DFT results

orthorhombic Ca$_{2}$PdZn$_{2}$ [Immm] by r²SCAN → formation energy -0.48 eV per atom
tetragonal Hf$_{3}$Os [I$\bar{4}$2m] by r²SCAN → formation energy -0.32 eV per atom
trigonal HgBi$_{2}$ (01$\bar{1}$1) surface [P$\bar{3}$m1] by GGA-PBEsol → surface energy 0.29 J/m²
tetragonal Cd$_{4}$TeS$_{3}$ [I$\bar{4}$2m], wavelength: 608, thickness: 2500, diameter: 30, bias: 5, gap: HSE06, bands: semilocal by AMSET (on r2SCAN's bands) → mobility of electrons in the photodiode 353.7 cm²/(V s), mobility of holes in the photodiode 21.0 cm²/(V s)
triclinic Sr$_{3}$Al$_{3}$N$_{5}$ [P$\bar{1}$] by r²SCAN → lattice thermal conductivity in r2SCAN at 300 K in the best direction 6.44 W/(m K)
rhombohedral Ba$_{3}$Mo$_{2}$O$_{9}$ [R$\bar{3}$c], temperature: 900, bands: hse06, carriers: electrons, doping: 19 by strained cells' stresses (r2SCAN) → longitudinal modulus, as AMSET was given it 113 GPa
CuSe7SnTb3 [P6_3] by HSE (remark: 4f levels left out) → computed least direct gap 1.97 eV
ScCrTeO6 [P-31c] by HSE06, on the structure from r2SCAN, of the electrons alone, at long wavelengths → birefringence 0.158, refractive index 2.025